Calculated properties

TASK gives a Ga vacancy near the interface of amorphous Al2O3 on β-Ga2O3(-201) (interface 1, 2.3 Å deep in β-Ga2O3) (remark: one site in one model; includes a wider rearrangement of the stack; the same calculation in HSE06 missed its lab check) a (+2/+1) trap energy level above the β-Ga2O3 valence band (ET − EV) of 0.40 eV, a (+2/-1) trap energy level above the β-Ga2O3 valence band (ET − EV) of 0.33 eV and a (+1/-1) trap energy level above the β-Ga2O3 valence band (ET − EV) of 0.30 eV. HSE06 predicts that an oxygen vacancy close to the interface between amorphous SiO2 and (010) β-Ga2O3 (distance to interface 1 = 4.3 Å, in a-SiO2, Si coordination number 2) (remark: one site in one model; a nearby site is lower; a lower state of another sort isn't counted; not converged with the cell's size; this method missed its lab check) has a (+2/0) trap energy level above the β-Ga2O3 valence band (ET − EV) of 2.28 eV, a transition level below conduction band of β-Ga2O3 (+2/0) of 1.91 eV, an Et − Ev (+2/0), a-SiO2 of 2.63 eV and a CTL (+2/0) depth below the a-SiO2 CBM of 4.84 eV.